Computed values

V on Ta's site in amorphous Ni50Ta50, mean over sites by PBEsol on r²SCAN geometries (remark: the same calculation in r2SCAN missed its lab check; a learned potential made the glass; only 2 sites gave a value; sites were chosen for an easy hop of the host's atom) => activation energy of the vacancy hop relative to Ta's own (barrier difference less binding) 0.59 eV
Ge(100)-(2×1):H,SH with one of each on every dimer and all SH along the same edge of the row, Ti atom (in Cl3Ti; bonded to 3 Cl, and to S of the surface) of the adsorbed product of the step S-H* + TiCl4 → S-TiCl3* + HCl, adsorption density 0.78 nm⁻² by r²SCAN on r²SCAN+rVV10 geometries (remark: the product may have lower forms; less sure, as electrons probably drifted into a level that the hole pulls down) => Bader charge of Ti (with the core hole, counting its charge) 1.62 e, adsorbate's gain of Bader electrons with the core hole (which overstates the charge transfer) 0.80
Mo2C (dimolybdenum carbide) in #60, F in an interstitial position, HF and H2 partial pressures of 1 bar each, compound formation neglected by r²SCAN+rVV10 on rescaled r²SCAN geometries (remark: not checked against measurements) => log10 of the solubility in F atoms per host atom (100 °C) -45.4, log10 of the solubility in F atoms per host atom (400 °C) -27.1, log10 of the solubility in F atoms per host atom (800 °C) -18.6
AlN(10-10), with one OH on each top Al and one H on each top N, band of the N-H stretch of hydrogen-bonded NH bonded to three Al (one mode per cell) at the reacting site after the step O-H* + HfCl4 → O-HfCl3* + HCl, 0.9 nm² cell by HSE06-D3(BJ) (remark: not checked against measurements; this method's intensities are noisy here, and weak ones by twofold or more; the product may have lower forms) => infrared intensity (per cell, field normal to the surface) 31 km/mol
entrance-channel complex of the gas-phase Ir(OH)2F4 + H2O → Ir(OH)3F3 + HF protolysis, on the quartet potential energy surface by PBE0-D3(BJ)//ωB97X-D3(BJ) (remark: not checked against measurements; strong spin-orbit coupling is left out) => enthalpy at 298 K relative to the separated reactants -54.1 kJ/mol
non-crystalline In–Ga–Zn oxide with [In]:[Ga]:[Zn] = 1:1:2, Ga atom (bonded to 4 O at 1.82 to 1.90 Å), defect-free, melt-quenched sample 8 by LAK on r²SCAN geometries (remark: such values missed their lab check; a learned potential made the glass) => quadrupole coupling C_Q of ⁷¹Ga 10.4 MHz
In2O3:Mn (Ia-3, [Mn] = 9.5×10²⁰ cm⁻³, 3.12% of In sites), r2SCAN cell dimensions of the dopant-free crystal, periodic neutral dopants on 6-coordinate sites with O ligands, local point group 2, spin-orbit effects excluded by HSE06 on r²SCAN geometries (remark: not checked against measurements) => calculated band gap of the undoped host 2.587 eV
β-Si3N4(0001) (NH2: 6.0 nm⁻², NH: 6.0 nm⁻²), band of the Si-N stretch of NH2 bonded to Hf and Si (3 modes per cell) at the reacting site before the step N-H* + N-Hf(NH2)3* → (N)2Hf(NH2)2* + NH3 (earlier: HfCl4 binds at N-H and loses Cl as HCl, then NH3 replaces the grafted group's Cl with NH2, releasing HCl (three times)), cell area 1.5 nm² by rev-vdW-DF2 => mean length of the stretching bonds 1.779 Å
CoH(PF3)4/CoSi2(110) with mixed Co/Si termination by detailed balance with unit sticking on optB88-vdW//rev-vdW-DF2 (remark: the same calculation in rev-vdW-DF2 missed its lab check on binding energies) => log10 of the desorption rate constant in s⁻¹ (200 °C) 10.3, log10 of the desorption rate constant in s⁻¹ (300 °C) 11.5, log10 of the desorption rate constant in s⁻¹ (400 °C) 12.3
amorphous Ga-Zn oxide (Ga:Zn = 2:1), O atom (bonded to 3 Ga and 1 Zn; 3.24 Å from the defect) at an O vacancy (charge +2; the missing O was bonded to 2 Ga and 1 Zn; nearest metals Zn at 2.4 Å, Ga at 2.5 Å, Ga at 2.8 Å, Ga at 2.9 Å and Zn at 3.3 Å) by HSE06 on r²SCAN geometries (remark: such values missed their lab check; a learned potential made the glass) => quadrupole coupling C_Q of ¹⁷O 4.26 MHz
the gas-phase dissociative ionization e⁻ + RhCp(CO)(thf) → RhCp(CO)⁺ + THF + 2 e⁻, thf: tetrahydrofuran by PBE0-D3(BJ)//ωB97X-D3(BJ) (remark: not checked against measurements) => thermochemical threshold energy at 0 K 7.72 eV
InAl7N8 in Cm, B on In's site, an ordered alloy by DD-RSH-CAM => transition level above valence band (+1/0) 1.35 eV, transition level below conduction band (+1/0) 3.87 eV
Ta4N5 in I4/m, Ge on N's site, the lowest of the inequivalent sites, rich limits set by the pure elements or spontaneous vacancies, ignoring other compounds by PBEsol on r²SCAN geometries (remark: not checked against measurements) => solution energy (Ta-rich, Ge from bulk Ge) 3.16 eV, solution energy (N-rich, Ge from bulk Ge) 5.42 eV
(-111)-oriented monoclinic HfO2 with a hydroxylated surface holding 2.3 terminal OH, 2.3 bridged OH and 2.3 H2O per square nanometre, surface Hf atom (bonded to 6 O, and to Cl of the adsorbate; 1.9 Å below the adsorbate-free surface's top heavy atom; one of 2 alike) beside reacted SiCl4 (split into Cl3Si (on Hf and O) and Cl (with no bond to the surface)), adsorption density 0.76 nm⁻² by r²SCAN ΔSCF on r²SCAN+rVV10 geometries (remark: its lab check passed, but had no case like this; other products may be lower; less sure for a transition metal in a compound) => core-level Hf 4f7/2 binding-energy shift (relative to the substrate's own line) 0.26 eV, initial-state part of the Hf 4f7/2 shift (relative to the substrate's own line) 0.18 eV, final-state (screening) part of the Hf 4f7/2 shift (relative to the substrate's own line) 0.08 eV
CH4* → CH3* + H* on Al/Rh-terminated RhAl(110) with 7.9 CH3/nm² preadsorbed, surface cell area 1.01 nm² by harmonic transition-state theory on RPBE//rev-vdW-DF2 => log10 of the forward rate constant in s⁻¹ (200 °C) -17.7, log10 of the forward rate constant in s⁻¹ (300 °C) -12.9, log10 of the forward rate constant in s⁻¹ (400 °C) -9.6, log10 of the backward rate constant in s⁻¹ (300 °C, per site at unit coverages) 11.3, log10 of the reaction probability per collision from the gas (300 °C, if the layer doesn't block it) -25.9
amorphous In-Ga-Zn oxide (In:Ga:Zn = 2:3:1), O atom (of those within 4 Å) whose 1s level changes most at an O vacancy holding one H (charge -1; with two electrons trapped on metals) by r²SCAN ΔSCF (remark: not checked against measurements; a learned potential made the glass; without the cell's charged background, about 0.2 eV higher per unit of positive charge; some sites may ionize in a larger cell; some sites aren't minima in HSE06; some sites include a lasting rearrangement of the glass; most sites are probably less stable than at charge +1) => core-level O 1s binding-energy shift (relative to its element's mean in the defect-free film, mean over 30 sites) -0.30 eV, core-level O 1s binding-energy shift (relative to its element's mean in the defect-free film, lowest of 30 sites) -1.21 eV, core-level O 1s binding-energy shift (relative to its element's mean in the defect-free film, highest of 30 sites) 0.83 eV, core-level O 1s binding-energy shift (relative to its element's mean in the defect-free film, mean over the 4 sites where it's bonded to 2 In and 1 Ga) -0.35 eV, core-level O 1s binding-energy shift (relative to its element's mean in the defect-free film, mean over the 3 sites where it's bonded to 2 In and 2 Ga) 0.32 eV, core-level O 1s binding-energy shift (relative to its element's mean in the defect-free film, mean over the 6 sites where it's bonded to 2 In, 1 Ga and 1 Zn) -0.31 eV